First-principles data

[DFT (r2SCAN)] Sc6CoSn2 in P-62m, hexagonal: density of electronic states at εF = 0.77 per eV per atom
[DFT (r2SCAN)] MgZn2-type ZrRu2: density of electronic states at εF = 0.96 per eV per atom
[DFT (r2SCAN)] V4GaAlN2 in P-6m2, hexagonal: density of electronic states at εF = 0.56 per eV per atom
[DFT (r2SCAN)] Ba3Mg2Al7 in R-3m, rhombohedral: density of electronic states at εF = 0.43 per eV per atom